First-principles data

According to DFT-r2SCAN, TmNiGa (Pnma, No. 62) has an electrical resistivity at 300 K of 41.0 uOhm cm.
According to DFT-r2SCAN, BaLa$_{2}$Te$_{3}$ (P$\bar{3}$m1, No. 164) has an electrical resistivity at 300 K of 57.0 uOhm cm.
At the DFT-r2SCAN level, TaGa$_{2}$Al (I$\bar{4}$m2, No. 119) shows an electrical resistivity at 300 K of 27.0 uOhm cm.
At the PBEsol+SOC level, Hf$_{3}$Cu$_{4}$Si$_{2}$ (P$\bar{6}$2m, No. 189) shows an electrical resistivity at 300 K of 59.0 uOhm cm.
At the DFT-r2SCAN level, Rh$_{5}$Ga$_{6}$ (Immm, No. 71) shows an electrical resistivity at 300 K of 18.0 uOhm cm.
At the PBEsol+SOC level, cuprostibite (dicopper antimonide) shows an electrical resistivity at 300 K of 9.5 uOhm cm.
According to DFT-r2SCAN, Ca$_{3}$AuIn$_{3}$Ge$_{2}$ (P$\bar{6}$2m, No. 189) has an electrical resistivity at 300 K of 24.0 uOhm cm.
According to DFT-PBEsol, TiFePt$_{2}$ (I4/mmm, No. 139) has an electrical resistivity at 300 K of 13.0 uOhm cm.